First-principles data

With MACE-MPA-0 (machine-learned potential), we obtain for Pb2Ta2O7 (C2/m) (remark: doubtful: it relaxed to a cell whose proportions differ from the given one's by over 8%) a volume of 19 Å³/atom.
Calculations on MnPd5Sb (P4/mmm) with r²SCAN yield a bulk modulus of 148 GPa.
With HSE06+D3, we obtain for molybdenum(VI) fluoride (MoF₆) (#229) (at 6 GPa) a calculated smallest direct gap of 6.198 eV, an elastic constant C11 of 150.2 GPa, an elastic constant C12 of 11.22 GPa and an elastic constant C44 of -10.27 GPa.
With PBEsol+U, we obtain for Cs₂UI₆ (#164) a net moment of 0.2 μB/atom.
Calculations on HfCo₅ (#65) with PET-OMat-S (machine-learned potential) yield a shear modulus (Hill average) of 76.59 GPa, a Young's modulus (Hill average) of 199.4 GPa, a Poisson's ratio (Hill average) of 0.302, a longitudinal speed of sound in a polycrystal of 5.021 km/s, a transverse speed of sound in a polycrystal of 2.675 km/s and an elastic Debye temperature of 386.1 K.
With HSE03, we obtain for HfZr₂CrC₄ (#1) (atomic ordering with Cm symmetry) a net moment of 0.3 μB/atom.
With EAM (force field), we obtain for Ti₂Pd₇ (#12) (remark: without LO-TO splitting) a top optical phonon of 303 cm-1.
With GGA-PBEsol, we obtain for Rb₂SrCdP₂ (#115) a volume of 31 Å³/atom.
With r²SCAN, we obtain for ordered Be₂ZnSe₂.₅Te₀.₅ (#156) a volume of 20 Å³/atom.
Calculations on Pb₆CdTe₇ (#139) with PET-OMat-S (machine-learned potential) yield a shear modulus (Hill average) of 17.48 GPa, a Young's modulus (Hill average) of 45.43 GPa, an elastic constant C11 of 59.52 GPa, an elastic constant C12 of 37.63 GPa, an elastic constant C13 of 14.26 GPa and an elastic constant C33 of 87.94 GPa.
Calculations on Rh₄Ni (#166) with HSE06 (remark: doubtful) yield an energy of formation of -0.1 eV/atom.
Calculations on ordered YSc₀.₅Ga₀.₅N₂ (#119) with TPSS yield a calculated smallest direct gap of 0.671 eV.
With HSE06, we obtain for Fe2Sn (P-3m1) a calculated band gap of 0.0 eV.
With HSE06, we obtain for ordered RuAsTe₀.₅Se₀.₅ (#2) a longest distance from Ru to its first shell of neighbours of 2.894 Å.
With GGA-PBEsol, we obtain for Zr₄VGe₃ (#140) an energy of formation of -0.8 eV/atom.
Calculations on CsZnCoH₆ (#149) (at 3 GPa) with GLLB-SC yield a mean electron mass of 0.85 m_e.
With WC, we obtain for Lu₂NiAl₄Si₂ (#139) a calculated band gap of 0.0 eV.
With r2SCAN+rVV10, we obtain for Li₂SiSe₂S (#36) a hole mass (harmonic mean over directions) of 0.882 m_e.
With HSE06, we obtain for NbOs₃ (#221) a Poisson's ratio (Hill average) of 0.271, a longitudinal speed of sound in a polycrystal of 5.775 km/s, a transverse speed of sound in a polycrystal of 3.239 km/s and an elastic Debye temperature of 438.3 K.
With PET-MAD-S 1.6 (machine-learned potential), we obtain for SnPb5S2Se4 (C2/m) (remark: without LO-TO splitting) a top optical phonon of 185 cm-1.
With HISS, we obtain for Ti₃HfC₃ (#63) a volume of 12 Å³/atom.
With MACE-MPA-0 (machine-learned potential), we obtain for Y₈GaSb₃Te₄ (#166) an energy of formation of -1.2 eV/atom.
With r²SCAN, we obtain for ScBiSe3 (P21/m) an energy of formation of -1.2 eV/atom.
With r²SCAN, we obtain for potassium hexafluoroantimonate(V) (KSbF₆) (#225) a calculated smallest direct gap of 6.452 eV.
Calculations on CsRbOsO₄ (#82) with RPA@r2SCAN (remark: doubtful: it includes the strain energy of another functional's geometry) yield an energy of formation of -1.4 eV/atom.
Calculations on W₂RuPt (#47) with r²SCAN yield a density of 18.30 g/cm³, a mean distance to the nearest neighbour of 2.686 Å, a lattice constant a of 2.772 Å, a lattice constant b of 3.924 Å, a lattice constant c of 5.540 Å and a mean distance from the Ru site to its 12 nearest neighbours of 2.748 Å.
Calculations on Ag3VSe4 (Imm2) with vdW-DF-cx yield a calculated band gap of 0.0 eV.
Calculations on ordered Na₂Li₂Hf₀.₅Ti₀.₅O₄ (#2) with HSE03 yield a calculated band gap of 4.2 eV.
Calculations on tetragonal double perovskite strontium zinc tungstate with GGA-PBEsol (remark: doubtful) yield a hole mass (harmonic mean over directions) of 0.817 m_e.
With GGA-PBEsol, we obtain for Ir₇RhNi₂ (#156) (-3% uniaxial strain parallel to [0001]) an energy relative to the unstrained cell of 16.57 meV/atom and a uniaxial stress, positive in tension of -13.80 GPa.
Calculations on CrRh2 (Pnma) with vdW-DF (remark: doubtful: it includes the strain energy of another functional's geometry) yield an energy of formation of 0.0 eV/atom.
Calculations on MgGa2Te4 (Ama2) with MACE-MPA-0 (machine-learned potential) yield a shear modulus (Hill average) of 13.16 GPa, a Young's modulus (Hill average) of 33.84 GPa, a Poisson's ratio (Hill average) of 0.286, a longitudinal speed of sound in a polycrystal of 3.035 km/s, a transverse speed of sound in a polycrystal of 1.662 km/s and an elastic Debye temperature of 171.0 K.